DFT results

Crystal & Case & Method & Remark & Core-level O 1s binding-energy shift (relative to the mean line inside the amorphous SiO2 without the defect) [eV] \\
\hline
(001)Si/SiO$_2$ structure (model no. 2) & O atom (bonded to 2 Si at 1.62 to 1.64 Å with an angle of 144°; 3.5 Å from the defect's centre; 2.8 Å into the Si from the interface) at a regular Si-Si bond with added H (charge 0; spin moment 1 μB; 1.8 Å into the Si from the interface) in a stack & r2SCAN ΔSCF on HSE06 geometries & atoms' shifts narrowly missed their lab check; one small model of the interface; the mean of any spin-split line; atoms move off their sites; the passivant doesn't stay bonded at the defect; the named bond stays whole, and another breaks; includes this model's interface dipole & -1.61 \\